Simulation summary

Ta₂Ge in Pnma | Ziman's formula (on r2SCAN's electron-phonon coupling, with PBEsol's spin-orbit correction) | temperature coefficient of the phonon-limited resistivity at 300 K: 0.357 % per K
Hf3Ni4Ge4 in Immm | Ziman's formula (on r2SCAN's electron-phonon coupling, with PBEsol's spin-orbit correction) | temperature coefficient of the phonon-limited resistivity at 300 K: 0.364 % per K
Zr₂SnC MAX phase in P6₃/mmc | Ziman's formula (on r2SCAN's electron-phonon coupling, with PBEsol's spin-orbit correction) | temperature coefficient of the phonon-limited resistivity at 300 K: 0.384 % per K
HfZrSb in Pnma | Ziman's formula (on r2SCAN's electron-phonon coupling, with PBEsol's spin-orbit correction) | temperature coefficient of the phonon-limited resistivity at 300 K: 0.352 % per K
Ti₄Hg₂ON in P3̄m1 | Ziman's formula (on r2SCAN's electron-phonon coupling, with PBEsol's spin-orbit correction) | temperature coefficient of the phonon-limited resistivity at 300 K: 0.398 % per K
Th₃Si₂ in P4/mbm | Ziman's formula (on r2SCAN's electron-phonon coupling, with PBEsol's spin-orbit correction) | temperature coefficient of the phonon-limited resistivity at 300 K: 0.351 % per K